Computed values

HLE17 run on ScHfTaO6 (No. 163) finished: computed band gap = 3.6 eV
GGA-PBEsol run on Ca3BeGe6 (No. 6) finished: E_form = -0.3 eV/atom
r²SCAN+rVV10 run on ZrSSe (No. 186) finished: volume = 25 Å³ per atom
mBJ run on Pb2CaB6O12 (No. 148) finished: reciprocal of the direction-averaged inverse hole effective mass = 1.984 m₀, median optical transition energy E_med = 10.73 eV
r²SCAN+D3(BJ) run on C2N2O6S2 (No. 15), pressurized to 6 GPa (remark: doubtful) finished: reciprocal of the direction-averaged inverse hole effective mass = 4.551 m₀
r2SCAN meta-GGA run on TaNi3AlGa (No. 25) finished: volume = 13 Å³ per atom
DFT-LDA run on PdAu3Ga6 (No. 156), pressurized to 4 GPa finished: computed band gap = 0.0 eV
N12-SX run on La3TaSe7 (Cmcm) finished: computed lowest direct bandgap = 1.467 eV
PET-MAD-S 1.6 (machine-learned potential) run on ordered PbMg0.5Zn0.5S2 (No. 6) finished: E_form = -0.9 eV/atom
GGA-PBEsol run on Ti2WSn (No. 63), [010]–[001] shear strain: +1.5% finished: computed band gap = 0.0 eV
MS2 run on CaGa2S4 (calcium thiogallate) (No. 97) finished: computed lowest direct bandgap = 3.310 eV [experiment: CaGa2S4 (orthorhombic, Fddd): band gap = 4.2 eV]
r2SCAN meta-GGA run on TaZnTl2 (No. 123) finished: E_form = 0.6 eV/atom
r2SCAN meta-GGA run on Cu2BiBSe4 (No. 40) finished: E_form = -0.1 eV/atom
r²SCAN+rVV10 run on AsTe (No. 63) finished: volume = 27 Å³ per atom
rev-vdW-DF2 run on TiMo3SSe7 (No. 8), pressurized to 1 GPa finished: density of electronic states g(E) within roughly 0.4 eV on either side of the Fermi level = 0.378 states/eV per atom
PBEsol+SOC run on Ce2NOCl (No. 156) finished: computed band gap = 0.0 eV